| crystal | space group | theory | remark | maximum zone-center phonon frequency (no LO-TO splitting) [1/cm] |
|---|---|---|---|---|
| monoclinic Ho₃SbO₃ | No. 12 | r2SCAN | without LO-TO splitting | 558 |